Computed values

According to optB88-vdW, the Vac_Pd^{0} defect in BaPdSb2 (P21/m) (32-atom cell, from the pure elements) has a defect formation energy of 0.89 eV. According to DFT-LDA, the Vac_Cu^{0} defect in CuInSn (R-3m) (24-atom cell, from the pure elements) (remark: doubtful: it includes the strain energy of another functional's geometry) has a defect formation energy of 0.22 eV. At the SevenNet-l3i5 (machine-learned potential) level, the Ca_Sr^{0} defect in SrCaCuGe2Si (Fmmm) (24-atom cell, from the pure elements) shows a defect formation energy of 0.06 eV. At the DFT-LDA level, the Te_Se^{0} defect (site 1 of 3) in Cd4Hg2Se3Te3 (P3m1) (36-atom cell, from the pure elements) (remark: doubtful: it includes the strain energy of another functional's geometry) shows a defect formation energy of 0.11 eV.